## carbon on oxygen's site with extra hydrogen near the interface of amorphous SiO2 on amorphous InGaZnO4, model 2, distance from interface 1 into the amorphous SiO2: 1.7 Å
HISS results
remark: one site in one model; a metastable level in HSE06; the passivant doesn't stay bonded at the defect; its depth differs with its charge; the same calculation in HSE06 missed its lab check
Fermi level above the amorphous InGaZnO4 VBM at which charge states +2 and +1 have equal formation energy: 1.67 eV

## an O vacancy with added S near the interface of amorphous Al2O3 on amorphous InGaZnO4, 0.2 Å into the amorphous InGaZnO4 from interface 1
DFT-r2SCAN results
remark: one site in one model; a metastable level in HSE06; the glass itself may hold the carrier; the same calculation in HSE06 missed its lab check
Fermi level above the amorphous InGaZnO4 VBM at which charge states +3 and +2 have equal formation energy: 0.43 eV
Fermi level above the amorphous InGaZnO4 VBM at which charge states +1 and 0 have equal formation energy: 0.84 eV